First-principles data

1L GeSe (SnS-type) with a neutral 180° domain wall, at +4% strain along the armchair axis with the other axis held, started between two rows, two walls per 6 cells / PBEsol (remark: not checked against measurements; the wall may be at a saddle, and functionals differ widely) / σDW (negative if stripe domains are more stable) 58.74 meV/Å / peak polar displacement between the walls normalised to that of the uniformly polarised layer 0.85
an uncharged 180° domain wall in an SnS-type monolayer of Ge2STe (Ge and S above, Ge and Te below), started on a row with a lower metal, two walls per 10 cells / LDA (remark: not checked against measurements; the wall may be at a saddle, and functionals differ widely) / σDW (negative if stripe domains are more stable) 56.77 meV/Å / wall width from the steepest gradient between rows 4.6 Å / peak polar displacement between the walls normalised to that of the uniformly polarised layer 0.98